Computed values

r2SCAN predicts that an H atom (of a hydroxyl; nearest O at 0.989 and 1.70 Å; its O has Ga at 1.87 Å (which has 4 O), In at 2.19 Å (6 O)) at interstitial H (charge -1; as a hydroxyl; nearest metals Ga at 2.5 Å, In at 2.7 Å, In at 2.8 Å, In at 3.0 Å and Ga at 3.0 Å) in amorphous In-Ga-Zn-O (In:Ga:Zn = 2:3:1) (remark: such values missed their lab check, which had only other elements; a learned potential made the glass; it may ionize in a larger cell; metals trap two of the electrons, and in HSE06 such forms are almost never as stable as charge +1) has a ²H C_Q of 0.216 MHz and a quadrupolar asymmetry of 0.06.

LAK on r2SCAN geometries predicts that an H atom (neighbours Ga at 1.62 Å (which has 3 O), Ga at 1.79 Å (4 O); nearest O at 2.49 and 2.69 Å) at an O vacancy holding two H (charge 0; as two H on metals; the missing O was bonded to 3 Ga and 1 Zn; nearest metals Ga at 1.7 Å, Ga at 2.0 Å, Ga at 2.4 Å, Zn at 2.7 Å and Ga at 3.5 Å) in amorphous In-Ga-Zn-O (In:Ga:Zn = 1:4:1) (remark: such values missed their lab check, which had only other elements; a learned potential made the glass) has a ²H C_Q of 0.090 MHz and a quadrupolar asymmetry of 0.21.

LAK on r2SCAN geometries gives an H atom (of a hydroxyl; nearest O at 0.984 and 1.89 Å; its O has In at 2.14 Å (which has 5 O), Zn at 2.21 Å (4 O), In at 2.27 Å (6 O)) at interstitial H (charge -1; as a hydroxyl; nearest metals In at 2.4 Å, Ga at 2.5 Å, In at 2.5 Å, In at 2.6 Å and Zn at 2.7 Å) in amorphous In-Ga-Zn-O (In:Ga:Zn = 4:1:1) (remark: such values missed their lab check, which had only other elements; a learned potential made the glass; it may ionize in a larger cell; metals trap two of the electrons, and in HSE06 such forms are almost never as stable as charge +1; includes a lasting rearrangement of the glass) a ²H C_Q of 0.232 MHz and a quadrupolar asymmetry of 0.06.

r2SCAN predicts that an H atom (of a hydroxyl; nearest O at 1.048 and 1.36 Å; its O has Zn at 1.97 Å (which has 3 O), In at 2.13 Å (6 O), In at 2.36 Å (6 O)) at interstitial H (charge -1; as a hydroxyl; nearest metals Zn at 2.4 Å, In at 2.6 Å, In at 2.6 Å, In at 2.7 Å and In at 2.9 Å) in a-In-Zn-O (cation ratio In:Zn = 5:1) (remark: such values missed their lab check, which had only other elements; a learned potential made the glass; metals trap two of the electrons, and in HSE06 such forms are almost never as stable as charge +1; includes a lasting rearrangement of the glass) has a ²H C_Q of 0.104 MHz and a quadrupolar asymmetry of 0.14.

HSE06 on r2SCAN geometries predicts that an H atom (neighbours Zn at 1.65 Å (which has 4 O), Ga at 1.65 Å (2 O); nearest O at 2.58 and 2.60 Å) at an O vacancy with one H 2.3 Å away (charge -1; as H on metal; the missing O was bonded to 2 In and 1 Ga; the metals nearest to the vacant site are Ga at 1.4 Å, In at 1.8 Å, In at 2.2 Å, Ga at 3.3 Å and Zn at 3.5 Å) in melt-quenched amorphous InGaZnO4 (quench rate 3 K/ps) (remark: such values missed their lab check, which had only other elements; a learned potential made the glass; metals trap two of the electrons, and in HSE06 such forms are almost never as stable as charge +1) has a ²H C_Q of 0.105 MHz and a quadrupolar asymmetry of 0.10.

r2SCAN gives an H atom (neighbours In at 1.84 Å (which has 5 O), In at 1.93 Å (5 O); nearest O at 2.47 and 2.53 Å) at interstitial H (charge -1; as H on metal; nearest metals In at 1.8 Å, In at 1.9 Å, Ga at 2.9 Å, Ga at 3.0 Å and Ga at 3.1 Å) in amorphous In-Ga-Zn oxide (In:Ga:Zn = 3:2:1) (remark: such values missed their lab check, which had only other elements; a learned potential made the glass; usually not the lowest form at this charge; includes a lasting rearrangement of the glass) a ²H C_Q of 0.067 MHz and a quadrupolar asymmetry of 0.15.

r2SCAN gives an H atom (of a hydroxyl; nearest O at 1.032 and 1.50 Å; its O has In at 2.18 Å (which has 5 O), In at 2.26 Å (6 O), In at 2.26 Å (6 O)) at interstitial H (charge +1; as a hydroxyl; nearest metals In at 2.4 Å, Zn at 2.5 Å, In at 2.6 Å, In at 2.7 Å and In at 3.0 Å) in amorphous In-Ga-Zn-O (In:Ga:Zn = 5:1:6) (remark: such values missed their lab check, which had only other elements; a learned potential made the glass) a ²H C_Q of 0.128 MHz and a quadrupolar asymmetry of 0.14.

r2SCAN gives an H atom (neighbours Ga at 1.71 Å (which has 4 O), In at 2.04 Å (5 O), In at 2.34 Å (5 O); nearest O at 2.40 and 2.41 Å) at an O vacancy holding one H (charge +1; as H on metal; the missing O was bonded to 3 In and 1 Ga; nearest metals Ga at 1.9 Å, In at 2.1 Å, In at 2.3 Å, In at 2.7 Å and In at 3.6 Å) in a-In-Ga-O (cation ratio In:Ga = 1:2) (remark: such values missed their lab check, which had only other elements; a learned potential made the glass) a ²H C_Q of 0.043 MHz and a quadrupolar asymmetry of 0.67.

r2SCAN gives an H atom (neighbours Zn at 1.70 Å (which has 3 O), Zn at 1.80 Å (3 O); nearest O at 2.71 and 2.83 Å) at an O vacancy holding one H (charge -1; as H on metal; the missing O was bonded to 2 In and 2 Zn; nearest metals Zn at 1.8 Å, Zn at 1.9 Å, In at 2.4 Å, In at 3.1 Å and Zn at 3.5 Å) in amorphous In-Ga-Zn-O (In:Ga:Zn = 2:1:3) (remark: such values missed their lab check, which had only other elements; a learned potential made the glass; the structure isn't a minimum in HSE06; it may ionize in a larger cell; metals trap two of the electrons, and in HSE06 such forms are almost never as stable as charge +1) a ²H C_Q of 0.045 MHz and a quadrupolar asymmetry of 0.27.

HSE06 on r2SCAN geometries gives an H atom (neighbours In at 1.81 Å (which has 4 O), Zn at 1.90 Å (4 O); nearest O at 2.53 and 2.61 Å) at interstitial H (charge -1; as H on metal; nearest metals In at 1.8 Å, Zn at 1.9 Å, Ga at 2.7 Å, Zn at 2.8 Å and In at 3.6 Å) in amorphous In-Ga-Zn-O (In:Ga:Zn = 2:1:2) (remark: such values missed their lab check, which had only other elements; a learned potential made the glass; usually not the lowest form at this charge; includes a lasting rearrangement of the glass) a ²H C_Q of 0.050 MHz and a quadrupolar asymmetry of 0.34.

HSE06 on r2SCAN geometries predicts that an H atom (of a hydroxyl; nearest O at 0.974 and 2.01 Å; its O has Ga at 1.92 Å (which has 4 O), Ga at 2.17 Å (5 O)) at interstitial H (charge -1; as a hydroxyl; nearest metals Ga at 2.5 Å, Ga at 2.8 Å, Ga at 2.8 Å, Ga at 2.8 Å and Zn at 3.2 Å) in a-Ga-Zn-O (cation ratio Ga:Zn = 5:1) (remark: such values missed their lab check, which had only other elements; a learned potential made the glass; metals trap two of the electrons) has a ²H C_Q of 0.268 MHz and a quadrupolar asymmetry of 0.08.

HSE06 on r2SCAN geometries predicts that an H atom (of a hydroxyl; nearest O at 0.979 and 1.90 Å; its O has Zn at 1.96 Å (which has 4 O), Zn at 2.04 Å (4 O), Zn at 2.12 Å (4 O)) at interstitial H (charge +1; as a hydroxyl; nearest metals Zn at 2.4 Å, Zn at 2.4 Å, Zn at 2.6 Å, Ga at 2.7 Å and Zn at 2.7 Å) in amorphous Ga-Zn oxide (Ga:Zn = 1:1) (remark: such values missed their lab check, which had only other elements; a learned potential made the glass; includes a lasting rearrangement of the glass) has a ²H C_Q of 0.252 MHz and a quadrupolar asymmetry of 0.06.

LAK on r2SCAN geometries gives an H atom (of a hydroxyl; nearest O at 0.973 and 2.07 Å; its O has Ga at 1.88 Å (which has 4 O), Ga at 1.93 Å (5 O)) at interstitial H (charge +1; as a hydroxyl; nearest metals Ga at 2.5 Å, Ga at 2.6 Å, Ga at 2.7 Å, Zn at 2.9 Å and Ga at 2.9 Å) in a-Ga-Zn-O (cation ratio Ga:Zn = 2:1) (remark: such values missed their lab check, which had only other elements; a learned potential made the glass; includes a lasting rearrangement of the glass) a ²H C_Q of 0.269 MHz and a quadrupolar asymmetry of 0.09.

LAK on r2SCAN geometries gives an H atom (neighbours Zn at 1.64 Å (which has 3 O), In at 1.93 Å (5 O), Zn at 2.19 Å (4 O); nearest O at 2.57 and 2.62 Å) at interstitial H (charge -1; as H on metal; nearest metals Zn at 1.6 Å, In at 1.9 Å, Zn at 2.2 Å, In at 3.2 Å and In at 3.2 Å) in a-In-Zn-O (cation ratio In:Zn = 1:1) (remark: such values missed their lab check, which had only other elements; a learned potential made the glass; usually not the lowest form at this charge) a ²H C_Q of 0.053 MHz and a quadrupolar asymmetry of 0.81.

HSE06 on r2SCAN geometries predicts that an H atom (of a hydroxyl; nearest O at 0.973 and 2.35 Å; its O has Ga at 1.94 Å (which has 5 O), Ga at 2.03 Å (6 O), Zn at 2.10 Å (4 O)) at interstitial H (charge +1; as a hydroxyl; nearest metals Ga at 2.5 Å, Zn at 2.6 Å, Zn at 2.7 Å, Ga at 2.8 Å and Zn at 3.0 Å) in a-Ga-Zn-O (cation ratio Ga:Zn = 1:2) (remark: such values missed their lab check, which had only other elements; a learned potential made the glass; includes a lasting rearrangement of the glass) has a ²H C_Q of 0.275 MHz and a quadrupolar asymmetry of 0.05.

HSE06 on r2SCAN geometries predicts that an H atom (of a hydroxyl; nearest O at 0.969 and 2.22 Å; its O has In at 2.15 Å (which has 6 O), In at 2.16 Å (6 O)) at interstitial H (charge +1; as a hydroxyl; nearest metals In at 2.5 Å, In at 2.6 Å, In at 2.8 Å, Ga at 2.9 Å and In at 3.0 Å) in a-In-Ga-O (cation ratio In:Ga = 2:1) (remark: such values missed their lab check, which had only other elements; a learned potential made the glass; includes a lasting rearrangement of the glass) has a ²H C_Q of 0.291 MHz and a quadrupolar asymmetry of 0.04.

LAK on r2SCAN geometries gives an H atom (neighbours Ga at 1.65 Å (which has 3 O), Zn at 1.74 Å (3 O); nearest O at 2.56 and 2.68 Å) at an O vacancy holding one H (charge +1; as H on metal; the missing O was bonded to 1 In, 1 Ga and 1 Zn; nearest metals Ga at 1.7 Å, Zn at 1.8 Å, In at 2.3 Å, Zn at 3.4 Å and In at 3.5 Å) in amorphous In-Ga-Zn-O (In:Ga:Zn = 5:1:3) (remark: such values missed their lab check, which had only other elements; a learned potential made the glass) a ²H C_Q of 0.072 MHz and a quadrupolar asymmetry of 0.47.

HSE06 on r2SCAN geometries predicts that an H atom (neighbours Ga at 1.86 Å (which has 4 O), In at 1.96 Å (5 O), In at 2.20 Å (5 O); nearest O at 2.46 and 2.52 Å) at an O vacancy holding two H (charge +2; as one H on metal and a hydroxyl; the missing O was bonded to 3 In and 1 Ga; nearest metals Ga at 2.0 Å, In at 2.1 Å, In at 2.2 Å, In at 2.4 Å and In at 3.6 Å) in a-In-Ga-O (cation ratio In:Ga = 3:1) (remark: such values missed their lab check, which had only other elements; a learned potential made the glass) has a ²H C_Q of -0.027 MHz and a quadrupolar asymmetry of 0.76.

LAK on r2SCAN geometries predicts that an H atom (neighbours In at 1.73 Å (which has 5 O); nearest O at 2.55 and 2.68 Å) at an O vacancy holding two H (charge 0; as two H on metals; the missing O was bonded to 2 In and 2 Zn; nearest metals Zn at 1.8 Å, In at 2.2 Å, In at 2.4 Å, Zn at 2.6 Å and Ga at 3.3 Å) in amorphous In-Ga-Zn oxide (In:Ga:Zn = 1:1:2) (remark: such values missed their lab check, which had only other elements; a learned potential made the glass) has a ²H C_Q of 0.061 MHz and a quadrupolar asymmetry of 0.04.

LAK on r2SCAN geometries predicts that an H atom (neighbours In at 1.83 Å (which has 4 O), In at 2.01 Å (5 O); nearest O at 2.33 and 2.46 Å) at an O vacancy holding one H (charge -1; as H on metal; the missing O was bonded to 3 In and 1 Ga; nearest metals Ga at 1.7 Å, In at 2.0 Å, In at 2.4 Å, In at 2.7 Å and In at 2.9 Å) in amorphous In-Ga oxide (In:Ga = 1:1) (remark: such values missed their lab check, which had only other elements; a learned potential made the glass; the structure isn't a minimum in HSE06; it may ionize in a larger cell; metals trap two of the electrons, and in HSE06 such forms are almost never as stable as charge +1) has a ²H C_Q of 0.047 MHz and a quadrupolar asymmetry of 0.55.

r2SCAN predicts that an H atom (neighbours In at 1.94 Å (which has 5 O), In at 1.99 Å (5 O); nearest O at 2.71 and 2.74 Å) at an O vacancy holding two H (charge 0; as two H on metals; the missing O was bonded to 4 In; nearest metals In at 2.1 Å, In at 2.2 Å, In at 2.4 Å, In at 2.6 Å and In at 3.8 Å) in amorphous In-Ga-Zn-O (In:Ga:Zn = 3:1:1) (remark: such values missed their lab check, which had only other elements; a learned potential made the glass; the structure isn't a minimum in HSE06) has a ²H C_Q of 0.050 MHz and a quadrupolar asymmetry of 0.19.

LAK on r2SCAN geometries predicts that an H atom (neighbours In at 1.74 Å (which has 3 O), In at 2.30 Å (4 O); nearest O at 2.74 and 2.82 Å) at an O vacancy holding one H (charge -1; as H on metal; the missing O was bonded to 3 In; nearest metals In at 1.8 Å, In at 2.1 Å, In at 2.7 Å, In at 3.5 Å and In at 3.6 Å) in amorphous In-Zn oxide (In:Zn = 2:1) (remark: such values missed their lab check, which had only other elements; a learned potential made the glass; it may ionize in a larger cell; metals trap two of the electrons, and in HSE06 such forms are almost never as stable as charge +1) has a ²H C_Q of 0.070 MHz and a quadrupolar asymmetry of 0.09.

r2SCAN predicts that an H atom (of a hydroxyl; nearest O at 0.986 and 1.62 Å; its O has Ga at 1.86 Å (which has 4 O), In at 2.11 Å (6 O)) at interstitial H (charge -1; as a hydroxyl; nearest metals Ga at 2.2 Å, Ga at 2.4 Å, In at 2.7 Å, In at 3.0 Å and Ga at 3.2 Å) in a-In-Ga-O (cation ratio In:Ga = 1:5) (remark: such values missed their lab check, which had only other elements; a learned potential made the glass; metals trap two of the electrons, and in HSE06 such forms are almost never as stable as charge +1; includes a lasting rearrangement of the glass) has a ²H C_Q of 0.223 MHz and a quadrupolar asymmetry of 0.05.